As1 B3 In3 Sb5 (P3m1, no. 156) by DFT (PBE) => density 6.102 g/cm³, mean distance to the nearest neighbour 2.504 Å, lattice constant a 3.493 Å, lattice constant c 27.32 Å, mean distance from the Sb site to its first shell of neighbours 2.566 Å
Fe2 Pd1 Pt1 (Cmcm, no. 63) by optB88-vdW => density of states within about 0.4 eV of the Fermi level 0.770 states/eV per atom, spin polarisation near the Fermi level -54.86 %, largest spin moment on one atom 2.931 μB
Ir3 Ru7 (P3m1, no. 156), [11-20]–[1-100] shear strain: +1.12% by DFT (PBEsol) => density of states within about 0.2 eV of the Fermi level 0.798 states/eV per atom, energy relative to the unstrained cell 1.226 meV/atom, shear stress 2.540 GPa
C2 Hf1 Si1 (R3m, no. 160) by TPSS (remark: doubtful) => hole mass (harmonic mean over directions) 1.121 m_e
Pt1 Se4 Zr1 (P-3m1, no. 164) by LDA (VWN) => density of states within about 0.2 eV of the Fermi level 0.182 states/eV per atom
cubic PbTiO3, Pmmm initial structure by MACE-MPA-0 (machine-learned potential) => formation energy -2.43 eV/atom; vs experiment: PbTiO3 (macedonite, P4mm): formation enthalpy = -1198.7 kJ/mol (298.15 K)
Ti2PbC (P63/mmc), +1.5% biaxial strain in the (0001) plane by optB88-vdW => density of states within about 0.2 eV of the Fermi level 0.581 states/eV per atom
ordered Ge1.5Si1.5N4 (P-6, no. 174), (0001)-plane biaxial strain: -0.8% by PET-OMat-S (machine-learned potential) => volume 11.5 Å³/atom
Cu1 Ga1 S2 (P4/mmm, no. 123), -2.4% axial strain along [001] at fixed cross-section by PBE+D3(BJ) => lowest optical phonon at the zone centre (negative if imaginary) 59.96 cm⁻¹
MgZnO2 (P3m1), -0.75% biaxial strain in the (0001) plane by WC => energy relative to the unstrained cell 1.037 meV/atom, mean in-plane stress, positive in tension -1.523 GPa
vacancy-ordered double perovskite Rb2SnBr6, constrained to the Cs2SnBr6 lattice by PBE+D3(BJ) => calculated band gap 1.33 eV
Bi1 Cu1 O1 Te1 (P4/nmm, no. 129), (001)-plane biaxial strain: -1% by MS2 => volume 18.8 Å³/atom
Bi1 Ga2 N3 (P3m1, no. 156) by DFT (LDA) => lowest optical phonon at the zone centre (negative if imaginary) -47.53 cm⁻¹
Al1 Co8 W3 (R3m, no. 160) by DFT (PBE) => volume 12.0 Å³/atom
Ge1 Ni1 Si1 (F-43m, no. 216), (001)-plane biaxial strain: -1% by DFT (PBEsol) => density of states within about 0.2 eV of the Fermi level 0.327 states/eV per atom, mean Fermi velocity 7.510 10⁵ m/s, energy relative to the unstrained cell 1.100 meV/atom, mean in-plane stress, positive in tension -1.371 GPa
Cl3 Cs1 Tl1 (Fm-3m, no. 225), -2% strain applied along the [111] axis by DFT (r2SCAN) => lattice constant a 11.16 Å, density 4.239 g/cm³, mean distance to the nearest neighbour 2.894 Å, shortest distance from Cl to its first shell of neighbours 2.606 Å, longest distance from Cl to its first shell of neighbours 2.606 Å, mean transverse strain 0.852 %
In3 O6 Sc1 (P-3m1, no. 164) by DFT (PBE) => mean electron effective mass 0.23 m_e
Lu2TaNbO8 (C2) by DFT (PBE) => calculated smallest direct gap 3.801 eV
Ge2 Pd1 Pt3 Si2 (Pm, no. 6) by DFT (PBE) (remark: doubtful: it includes the strain energy of another functional's geometry) => formation energy -0.53 eV/atom
Nb1 O4 Ru1 (Cmmm, no. 65), +0.8% strain applied along the [100] axis by MACE-MPA-0 (machine-learned potential) => energy relative to the unstrained cell 0.582 meV/atom, uniaxial stress, positive in tension 2.006 GPa
B2 Ga2 N3 Sb1 (Pmm2, no. 25) by PET-OMAD-S (machine-learned potential) (remark: doubtful: it includes the strain energy of another functional's geometry) => formation energy -0.25 eV/atom
ordered Sn0.0625Si0.4375Ge0.5 (P-4m2, no. 115) by PW91 => volume 23.0 Å³/atom
Se8 Ta1 Ti1 Zr2 (C2/m, no. 12), (100)-plane biaxial strain: -0.75% by PBE+D3(BJ) => longest distance from Se to its first shell of neighbours 2.660 Å, strain normal to the (100) plane 0.306 %
fluorite-type CrH2 by DFT (PBEsol) (remark: not the ground state) => density of states within about 0.2 eV of the Fermi level 0.597 states/eV per atom, mean Fermi velocity 3.249 10⁵ m/s, spin polarisation near the Fermi level 17.12 %, largest spin moment on one atom 0.819 μB